Pt$_3$Ni$_3$Cr$_2$ (space group Fmmm) was studied in DFT (r2SCAN), where its average distance from Ni to its 12 nearest neighbors equals 2.646 angstrom.
Within DFT (r2SCAN), Pt2Pd2Co3Ni (space group C2/m) is found to have an average distance from Ni to its 12 nearest neighbors of 2.659 angstrom and an average distance from Co to its 12 nearest neighbors of 2.659 angstrom.